Computed values

At the dielectric-dependent r²SCAN hybrid on r²SCAN geometries level, Ti_Si substitutional defect at a 90° Shockley partial with C core in SiC (F-43m, No. 216) (Burgers vector 1/6⟨112⟩, line along ⟨110⟩, glide plane (111), core structure: glide set, with the double-period reconstruction, one defect per 12.3 Å of line) (remark: the same calculation in r2SCAN missed its lab check in Si) shows a dislocation binding energy of the defect with charge 0, positive if attractive of 0.85 eV.